First-principles data

When a neutral Ag vacancy in Co2AgCu (I4/mmm) (36-atom cell) is calculated with BEEF-vdW, the N(E) within ~0.4 eV of EF is 1.099 states/eV per atom, the near-EF spin polarization is -73.64 %, the net magnetic moment of the simulation cell (spin only) is 31.31 Bohr magnetons and the maximum local spin moment is 1.790 Bohr magnetons. We ran GGA-PBEsol on the neutral Al self-interstitial (Alᵢ) in AlPd₅Nb (#123) (28 atoms per supercell, pure elements as reference) and found that its defect formation enthalpy ΔHf is -0.52 eV.